DFT results

- TiPtNiZn (I-4m2), (100) surface, 3.8 Å film: DFT (PBEsol) surface energy σ 2.1 J/m2
- Hf$_3$Cr$_3$AsP$_2$ (P$\bar{6}$2m): DFT (PBEsol) heat of formation -0.8 eV per atom
- Ga2Al3As3Sb2 (Imm2): DFT (PBEsol) bulk modulus B$_0$ 62 GPa
- YPdGa$_2$ (Cmcm), $\mathrm{Sn_{Ga}}$ center, 1-in-16 replacement: r2SCAN meta-GGA substitutional energy 0.2 eV
- La$_3$LuO$_6$ (Pm), $\mathrm{N_{O}}$ center (site 1 of 6), 1-in-18 replacement: r²SCAN+D4 substitutional energy 5.4 eV
- Sr$_4$PbSe$_5$(100) slab (I4/m), 4.9 Å slab: HSE06 hybrid DFT surface energy σ 0.5 J/m2
- α-silver gallium oxide, $\mathrm{Fe_{Ga}}$ center, 1-in-13 replacement: BLYP (remark: doubtful: it includes the strain energy of another functional's geometry) substitutional energy 1.1 eV
- copper(II) molybdate-III (P$\bar{1}$), $\mathrm{H_{O}}$ center (next to 1 Mo), 1-in-16 replacement: HSE06 hybrid DFT (remark: not the ground state; doubtful: it includes the strain energy of another functional's geometry) substitutional energy 3.1 eV
- V$_5$GaAl$_2$, slab model of the (100) surface, ~9 Å thick ({110} of the parent tetragonal lattice): HSE06 hybrid DFT E$_{vac}$ − E$_F$ 4.6 eV
- Mo$_5$Ir$_4$Rh (P4/mmm), $\mathrm{W_{Mo}}$ center (site 2 of 3), 20% W-doped: r2SCAN meta-GGA average DOS within approximately ±0.4 eV of the Fermi level 0.550 states/eV per atom
- Ag$_3$SeF$_2$ (Immm), neutral $\mathrm{He_{i}}$ center, supercell size: 30 atoms, reference: pure elements: DFT (PBEsol) formation energy 0.9 eV
- Sn$_2$PtS$_6$ (R$\bar{3}$), ultrathin sheet, 2-layer: TASK EA 4.5 eV